DFT results

We ran MACE-MPA-0+D3(BJ) (machine-learned potential) on Sb4S5 in P21, No. 4 (remark: doubtful: it relaxed to a cell whose proportions differ from the given one's by over 8%) and found that its lowest zone-center optical phonon frequency (negative if imaginary) is 21.31 cm⁻¹. We ran HSE06 on CaGd2InS in P4/mmm, No. 123 (remark: not the ground state) and found that its lowest zone-center optical phonon frequency (negative if imaginary) is 41.50 cm⁻¹. We ran LDA on CdGaAsS in R3m, No. 160 and found that its lowest zone-center optical phonon frequency (negative if imaginary) is 48.41 cm⁻¹. When TaNb2W2Mo in Cmmm, No. 65 is calculated with PBEsol, the lowest zone-center optical phonon frequency (negative if imaginary) is 62.84 cm⁻¹, the EPC constant λ is 0.295 and the electronic mean free path at room temperature is 13.57 nm. We ran HSE06 on ordered PbSi0.25Ge0.75 in P3m1, No. 156 and found that its lowest zone-center optical phonon frequency (negative if imaginary) is 26.63 cm⁻¹. We ran PBEsol on Gd2BiO2 in I4/mmm (+0.5% uniaxial strain along [001]) and found that its lowest zone-center optical phonon frequency (negative if imaginary) is 56.73 cm⁻¹. When Co2ZnSn in Fm-3m, No. 225 (+2.4% biaxial strain in the (110) plane) is calculated with PBEsol, the lowest zone-center optical phonon frequency (negative if imaginary) is 154.4 cm⁻¹. We ran HSE06 on CoPSe (cobalt phosphoselenide) in P213, No. 198 (on the lattice of RhPSe) and found that its lowest zone-center optical phonon frequency (negative if imaginary) is 150.8 cm⁻¹. When La2ScSnN in P4/mmm is calculated with PBEsol, the lowest zone-center optical phonon frequency (negative if imaginary) is 59.80 cm⁻¹. We ran r2SCAN on CuInBr4 in I-4, No. 82 and found that its lowest zone-center optical phonon frequency (negative if imaginary) is 43.42 cm⁻¹, its average lattice thermal conductivity at room temperature is 0.392 W m⁻¹ K⁻¹, its lattice thermal conductivity κ⊥ (normal to c) at room temperature is 0.312 W m⁻¹ K⁻¹, its lattice thermal conductivity in the c direction at room temperature is 0.552 W m⁻¹ K⁻¹ and its isotropic average of the lattice thermal conductivity tensor at room temperature in the absence of isotopic disorder is 0.392 W m⁻¹ K⁻¹. We ran PBEsol on MoAlO4 in Cmmm, No. 65 (on the lattice of MoInO4) and found that its lowest zone-center optical phonon frequency (negative if imaginary) is -245.9 cm⁻¹. We ran r2SCAN on ordered Ba0.5Sr0.5SO4 in R-3, No. 148 and found that its lowest zone-center optical phonon frequency (negative if imaginary) is 70.88 cm⁻¹, its one-third of the trace of the high-frequency dielectric tensor is 2.585, its zero-frequency electronic refractive index (directional average) is 1.608 and its optical anisotropy Δn (ne − no) is -0.021. When Sr3CuAg2As3 in R32, No. 155 (at 4 GPa) is calculated with r2SCAN, the lowest zone-center optical phonon frequency (negative if imaginary) is 70.96 cm⁻¹. When CdSiN2 in I-42d, No. 122 (+2.4% biaxial strain in the (001) plane) is calculated with PET-MAD-S 1.6+D3(BJ) (machine-learned potential), the lowest zone-center optical phonon frequency (negative if imaginary) is 122.2 cm⁻¹. We ran r2SCAN on VMoPd in P4/nmm, No. 129 and found that its lowest zone-center optical phonon frequency (negative if imaginary) is 98.56 cm⁻¹. We ran r²SCAN+D3(BJ) on YHBr2 in P63/mmc, No. 194 (-1.2% biaxial strain in the (0001) plane) and found that its lowest zone-center optical phonon frequency (negative if imaginary) is 18.20 cm⁻¹.